First-principles data

InAl3As3Sb (R3m), (11-20) surface, 8.4 Å film
functional: DFT (r2SCAN)
conduction band minimum below the vacuum level: 4.01 eV

Cu2SiS3 (010) (Fdd2), film thickness 5.5 Å
functional: HSE12s
conduction band minimum below the vacuum level: 4.97 eV

α-PbO2 (010), film thickness 11.9 Å
functional: r2SCAN+rVV10
conduction band minimum below the vacuum level: 7.15 eV

MgCdTe2 (Cm), (010) surface, 11.4 Å film
functional: HLE16
conduction band minimum below the vacuum level: 4.21 eV

InZnGeAs3 (010) (Cm), film thickness 8.2 Å
functional: SOGGA
conduction band minimum below the vacuum level: 4.36 eV

La2MgSiO6 (100) (I4/m), film thickness 10.7 Å
functional: optPBE-vdW
conduction band minimum below the vacuum level: 2.55 eV

SnMg2SiP4 (100) (I-4), film thickness 8.7 Å
functional: DFT (r2SCAN)
conduction band minimum below the vacuum level: 3.79 eV

orthorhombic BeSiN2 (Pna21), (010) surface, 5.7 Å film
functional: rSCAN
conduction band minimum below the vacuum level: 2.31 eV

PtNi2F8 (001) (C2/m), film thickness 8.3 Å
functional: hybrid DFT (HSE06)
remark: not the ground state
conduction band minimum below the vacuum level: 4.79 eV

TiZrI4 (Cm), two-dimensional structure, number of layers: 3
functional: r2SCAN+D3(BJ)
remark: doubtful
conduction band minimum below the vacuum level: 3.96 eV

CoCaF4 (101) (I41/a), film thickness 9.4 Å
functional: hybrid DFT (HSE06)
conduction band minimum below the vacuum level: 1.11 eV

hexagonal CsVCl3 (P63/mmc), (10-10) surface, 12.4 Å film
functional: HISS
remark: not the ground state
conduction band minimum below the vacuum level: 0.66 eV

RaLi2SiS4 (100) (I-42m), film thickness 13.2 Å
functional: DFT (r2SCAN)
conduction band minimum below the vacuum level: 2.91 eV

AgTl2VCl6, (10-10) film, about 12 Å thick (on the ordered crystal's own axes), with I for the outermost Cl
functional: DFT (r2SCAN)
conduction band minimum below the vacuum level: 5.16 eV

AlInSc2N4 (110) (P4mm), film thickness 8.9 Å
functional: r2SCAN+D3(BJ)
conduction band minimum below the vacuum level: 2.66 eV

Ag3Te (311) (Pm-3m), film thickness 7.7 Å
functional: hybrid DFT (HSE06)
conduction band minimum below the vacuum level: 4.88 eV